Computed values

BaSrSbVO6 in Pm | PBEsol (remark: doubtful: the cell and its end members may not have kept one structure) | mixing energy relative to Ba<sub>2</sub>SbVO<sub>6</sub> and Sr<sub>2</sub>SbVO<sub>6</sub> in the Pm structure: 8.083 meV atom⁻¹